r²SCAN+U gives Sr3CoNbO7 (Cm, monoclinic) a Nb quadrupolar coupling constant CQ (absolute value) of 50.0 MHz and a highest pure quadrupole resonance frequency of niobium of 8.02 MHz.
DFT-r2SCAN predicts that Ru2Ge (Pnma) has an interband part of Im ε(ω) at a photon energy of 3 eV of 19 and an interband part of Im ε(ω) at a photon energy of 5 eV of 9.3.
DFT-r2SCAN gives SrZrNbIr2 (I-4m2, tetragonal) a ρλ product along the least favorable axis of 23.2 ×10⁻¹⁶ Ω m².
DFT-r2SCAN predicts that MoCrCo (Imma) has a mean atoms-in-molecules (AIM) basin volume for Mo of 15.0 Å^3, a mean atoms-in-molecules (AIM) basin volume for Cr of 10.5 Å^3 and a mean atoms-in-molecules (AIM) basin volume for Co of 11.9 Å^3.
DFT-r2SCAN gives KNa5H6 (C2/m, monoclinic) an energy offset between the first and second valence bands of 0.00 eV.
DFT-r2SCAN predicts that TiRhPdZn (I-4m2) has a volume-normalised absorption cross-section of a small spherical particle in water over 400–700 nm of 11 μm²/μm³ and a volume-normalised absorption cross-section of a small spherical particle in water over 700–1350 nm of 4.8 μm²/μm³.
DFT-r2SCAN gives Ti8C4Bi (C2/m, monoclinic) a bulk modulus B of 151 GPa.
DFT-r2SCAN gives NdP3O9·3H2O (P-6) an effective mass of conduction electrons within the a–b plane of 0.53 m_0 and a c-axis electron effective mass of 0.56 m_0.
DFT-r2SCAN predicts that Ag2Sn2Bi (P4/mbm) has a ρλ product along the least favorable axis of 13.8 ×10⁻¹⁶ Ω m².
DFT-r2SCAN predicts that LaMg5Ir2 (Immm) has a plasma energy of 4.13 eV, a √⟨v_F²⟩ of 6.14 ×10⁵ m/s, a ρ0λ product of 18.7 ×10⁻¹⁶ Ω m², a plasma frequency along the direction where it is lowest of 3.97 eV, an ωp,max of 4.29 eV and a ρ0λ along the best axis of 16.2 ×10⁻¹⁶ Ω m².
DFT-r2SCAN gives scandium monotelluride (ScTe) (P6_3/mmc, hexagonal) an electric field gradient Vzz at Sc of -1.03 ×10²¹ V/m², a ηQ(Sc) of 0.00, a Sc quadrupolar coupling constant CQ (absolute value) of 5.49 MHz and a highest pure quadrupole resonance frequency of scandium of 1.18 MHz.
When CaTiSiO5 (C2/c) is measured, the density is 3.5 g/cm³ (titanite) and the bulk modulus is 131.4 GPa (titanite A2/a, isothermal, high-pressure A2/a phase, fit to data above 3.6 GPa, K' fixed at 4, high-pressure X-ray diffraction). DFT-r2SCAN gives calcium titanium silicate (CaTiSiO5) (C2/c, monoclinic) a shear modulus of 75.5 GPa, a Young's modulus of 191 GPa, a ν of 0.27, a mass density of 3.54 g/cm^3, a bulk modulus of 131 GPa and a universal anisotropy index (5G_V/GR + KV/KR − 6) of 1.3.
r²SCAN+rVV10 gives C10H9ClN2O (P-1, triclinic) a conduction-band density-of-states effective mass of 3.6 m_0, an effective density of states in the conduction band at 300 K of 1.7e+20 cm^-3, a splitting between the lowest and second-lowest conduction bands of 0.12 eV, an effective hole mass of 12 m_0, a density-of-states mass md* for holes of 7.4 m_0 and a Nv at 300 K of 5.1e+20 cm^-3.
DFT-r2SCAN predicts that RbNaMgP2O7 (Cmc2_1, orthorhombic) has a c-axis electron effective mass of 0.54 m_0, an electron effective mass along the a axis of 0.58 m_0 and an electron effective mass me* along the b direction of 0.59 m_0.
DFT-r2SCAN gives Mg4MnB10 (P6/mmm, hexagonal) a volume per atom of 9.2 Å^3/atom.
DFT-r2SCAN predicts that Cu2ZrTeSe2 (C2/m) has a conduction-band density-of-states effective mass of 0.97 m_0, an effective density of states in the conduction band at 300 K of 2.4e+19 cm^-3, a splitting between the lowest and second-lowest conduction bands of 0.44 eV, an effective hole mass of 0.29 m_0, a density-of-states mass md* for holes of 0.55 m_0 and a Nv at 300 K of 1e+19 cm^-3.